Calculations on Rb6ZnTe4 [P63mc] with r2SCAN+rVV10 yield an electrons per atom (filled shells, Rb 4p) of 6.0, a band centre from the valence band top (filled shells, Rb 4p) of -11.11 eV, an electrons per atom (filled shells, Zn 3d) of 10, a band centre from the valence band top (filled shells, Zn 3d) of -6.04 eV, an electrons per atom (filled shells, Te 5s) of 1.8 and a band centre from the valence band top (filled shells, Te 5s) of -9.30 eV. Calculations on Hf₄MnN₅ [#87] with DFT-r2SCAN yield an electrons per atom (filled shells, Mn 3d) of 5.4, a band centre from the Fermi level (filled shells, Mn 3d) of -3.38 eV, an electrons per atom (filled shells, Hf 5d) of 2.3, a band centre from the Fermi level (filled shells, Hf 5d) of -4.91 eV, an electrons per atom (filled shells, N 2p) of 4.2 and a band centre from the Fermi level (filled shells, N 2p) of -5.59 eV.